Computed values

r2SCAN meta-GGA run on LiMo3AsS5 [Cm, #8] finished: calculated E_gap = 1.5 eV
HSE06 hybrid DFT run on BaGaPbH [P3m1, #156] finished: calculated E_gap = 0.0 eV
r2SCANh run on SrPbSe2 [R-3m] finished: calculated E_gap = 2.3 eV
HSE06 hybrid DFT run on CaBeF4 [I41/a] finished: calculated E_gap = 10.5 eV
HSE06 hybrid DFT run on CsN3 [R-3m, #166] finished: calculated E_gap = 5.0 eV
DD-r2SCANH with spin-orbit coupling run on Na6OTe2 [P-3m1, #164] finished: calculated E_gap = 3.1 eV
HSE06 hybrid DFT run on Sb2Te3 [C2/m, #12] finished: calculated E_gap = 0.5 eV; vs lab value: Sb2Te3 (phase not stated): band gap = 0.3 eV (approximate value, p-type)
DFT (PBE) run on Ba2GeSe4 [P21/m, #11] finished: calculated E_gap = 0.9 eV
r2SCAN meta-GGA run on SrW2P2 [I4/mmm, #139] finished: calculated E_gap = 0.0 eV
DFT (PBE) run on KNbS2 [P63/mmc, #194] finished: calculated E_gap = 0.8 eV
HSE06 hybrid DFT run on S2O4Cl2 [P1] finished: calculated E_gap = 5.4 eV
HSE06 hybrid DFT run on Ba2PbTeO6 [C2/m, #12] finished: calculated E_gap = 3.0 eV